First-principles data

ordered Hf0.5Zr0.5O2 (space group Pc), W_Hf-Al_Zr associate, polar orthorhombic phase, Hf and Zr in alternate (001) planes, charge -3, spin 1, about C1 symmetry, nucleus: Zr with 7 O at 2.06 to 2.45 Å and 1 W at 2.77 Å, 2.77 Å from the atom with the most spin
functional: PBEsol on HSE06 geometries
remark: hardly checked against measurements for such a metal; the isotropic part lacks core polarization
b(⁹¹Zr) (axial hf coupling, A∥ = a + 2b): 1.10 MHz

baddeleyite (ZrO2), Vac_O-Al_Zr associate, charge +2, spin 1/2, on the O site with 3 Zr at a mean 2.09 Å, about C1 symmetry, nucleus: Zr with 6 O at 2.02 to 2.22 Å, 2.15 Å from the atom with the most spin
functional: hybrid DFT (HSE06)
remark: the isotropic part lacks core polarization
b(⁹¹Zr) (axial hf coupling, A∥ = a + 2b): 0.54 MHz